* PbHfO3 (Pbam): revPBE (remark: of the electrons alone, at long wavelengths) refractive index 2.43, birefringence 0.0553